| compound | symmetry | case | functional | remark | result | lab value |
|---|---|---|---|---|---|---|
| MgTaN2 | I41/amd | C substituting for N, 1 in 16 | MACE-MPA-0 (machine-learned potential) | - | energy of substitution 1.77 eV | - |
| V3WCr | C2/m | (001) surface, 5.8 Å film | HSE06 | - | calculated VBM–CBM gap 0.00 eV | - |
| tetragonal Y4SiAs2Se | I-4m2, no. 119 | P_As (site 2 of 2), site fraction 1/8 | r²SCAN | - | D(E) averaged from about 0.4 eV below to about 0.4 eV above E_F 0.150 states/eV per atom | - |
| CuSbS2 | C2/c | (001) surface, 10.6 Å film | LDA | doubtful: it includes the strain energy of another functional's geometry | surface energy 0.26 J m-2 | - |
| tetragonal Rb4HfTe4(110) surface | I-42m, no. 121 | 5.2 Å thick | r²SCAN | - | electron affinity (EA) 1.66 eV | - |
| Mg3La2Zn3 | R3m | (11-20) surface, 7.5 Å film | HSE06 | - | calculated VBM–CBM gap 0.00 eV | - |
| trigonal Pt2Ge | P31m, no. 157 | Sb_Pt (10-fold site), site fraction 1/18 | rev-vdW-DF2 | doubtful: it includes the strain energy of another functional's geometry | energy of substitution 0.89 eV | - |
| rhombohedral InGa3P3As | R3m, no. 160 | Se_As, site fraction 1/4 | r²SCAN | - | lattice parameter a 3.972 Å; c 39.29 Å; ⟨d_NN⟩ (dopant site, 4-fold coordination) 2.631 Å; volumetric strain based on volume per atom 0.807 % | - |
| trigonal Rb2NaIrCl6(11-20) surface | P-3m1, no. 164 | 7.0 Å thick | HSE06 | - | calculated VBM–CBM gap 3.79 eV | - |
| In2GaAs2Sb | I-4m2 | Hf substituting for In, 1 in 10 | MS-PBEl | - | calculated energy gap between occupied and unoccupied states 0.000 eV | - |
| monoclinic PtPd3Se8 | C2/m, no. 12 | neutral V_Pd (site 1 of 2), 36-atom cell, chemical potentials of the pure elements | rVV10 | - | formation enthalpy 1.83 eV | - |
| MgNi4O8 | R-3m | - | HSE06 | - | calculated largest gap near E_F 1.778 eV; calculated energy gap between occupied and unoccupied states 1.778 eV; maximum spin magnetic moment on a single atom 1.714 Bohr magnetons | - |
| rock-salt MgSe | - | Ni_Mg, site fraction 1/27 | r²SCAN+rVV10 | - | calculated largest gap near E_F 1.445 eV; calculated energy gap between occupied and unoccupied states 1.445 eV | undoped MgSe (zinc blende, F-43m): band gap 4.05 eV (300 K) |
| fergusonite LuNbO4 | C2/c, no. 15 | Ca_Lu, site fraction 1/4 | DD-RSH-CAM | - | calculated largest gap near E_F 4.649 eV; calculated energy gap between occupied and unoccupied states 1.234 eV; net spin magnetic moment per cell 1 Bohr magnetons; maximum spin magnetic moment on a single atom 0.412 Bohr magnetons | - |
| rhombohedral Au2SbTe | R-3m, no. 166 | - | MACE-MPA-0 (machine-learned potential) | - | Hill shear modulus 18.51 GPa; E_VRH 51.25 GPa; stiffness matrix element C11 98.50 GPa; stiffness matrix element C12 54.83 GPa; stiffness matrix element C13 67.87 GPa; stiffness matrix element C33 86.04 GPa | - |
| tetragonal Hf2Pd2Cu2InGa | P-4m2, no. 115 | neutral V_Hf (14-fold site), simulation box of 32 atoms | LDA | - | D(E) averaged from about 0.4 eV below to about 0.4 eV above E_F 0.450 states/eV per atom | - |
| Co2Pt5Ni3 | C2/m | (100) surface, 12.2 Å film | PBEsol | - | magnetic moment per atom 0.78 Bohr magnetons per atom | - |
| antifluorite Li2S(110) surface | - | 16.0 Å thick | vdW-DF | - | VBM depth below vacuum 5.45 eV | - |
| monoclinic In3Ga5Se6S2 | Pm, no. 6 | Si_Ga (site 4 of 5), site fraction 1/10 | HISS | doubtful | net spin magnetic moment per cell 0.500 Bohr magnetons; maximum spin magnetic moment on a single atom 0.044 Bohr magnetons | - |
| FeNi2 | I4/mmm | (110) surface, 7.0 Å film | WC | - | D(E) averaged from about 0.2 eV below to about 0.2 eV above E_F 1.044 states/eV per atom; spin polarization near E_F -67.64 %; maximum spin magnetic moment on a single atom 3.086 Bohr magnetons | - |
| ScZr9In2 | P4/mmm | - | HSE06 | - | D(E) averaged from about 0.4 eV below to about 0.4 eV above E_F 0.834 states/eV per atom | - |
| YSc2ZrSb2 | I4mm | neutral Y vacancy, 30-atom cell, from the pure elements | PBEsol | - | formation enthalpy 3.05 eV | - |
| rhombohedral PtS2 | R-3m, no. 166 | free-standing 2D crystal, layer count 2 | LDA | - | conduction-band effective mass 0.53 mₑ | - |
| trigonal Li2IrBr6 | P-31m, no. 162 | - | vdW-DF2 | - | D(E) averaged from about 0.4 eV below to about 0.4 eV above E_F 0.725 states/eV per atom; spin polarization near E_F -8.32 %; maximum spin magnetic moment on a single atom 0.215 Bohr magnetons | - |